We ran r²SCAN on r²SCAN+rVV10 geometries on a surface W atom (bonded to H and 10 W, and to B of the adsorbate; level with the adsorbate-free surface's top heavy atom; one of 2 alike) beside the adsorbed product of the step B2H6 → H* + B2H5* (B2H6 dissociates at its B-H bond) on uncovered (110) face of tungsten (θ = 0.88 nm⁻²) (remark: the product may have lower forms) and found that its Bader charge of W (ground state) is 0.20 e, its Bader charge of W (with the core hole, counting its charge) is -0.41 e and its range of the initial-state W 4f7/2 shifts over the like atoms (highest less lowest) is 0.14 eV.
When a W atom (in Cl3W; bonded to 3 Cl, and to 4 Si of the surface) of reacted WCl5 (split into Cl3W (on Si) and 2 × Cl (on Si)) on clean Si(100)-p(2×2) with buckled dimers (θ = 0.85 nm⁻²) is calculated with r²SCAN on r²SCAN+rVV10 geometries (remark: other products may be lower), the Bader charge of W (ground state) is 1.19 e and the local spin moment of W (ground state) is 1.60 μB.